r2SCAN run on cubic WIr₃ (Pm3̄m, no. 221), neutral vacant iridium site, supercell size: 32 atoms finished: mean outward shift of the defect site's first shell of neighbours = -0.046 Å, largest shift of a host atom = 0.125 Å